First-principles data

r2SCAN run on YFePdSi2 (I-4m2), (100) surface, 5.9 Å film (remark: doubtful) finished: workfunction = 4.17 eV
r²SCAN+D3(BJ)-ATM run on PdRhAs (P4/nmm), (100) surface plane, 7.7-Å-thick slab finished: workfunction = 4.63 eV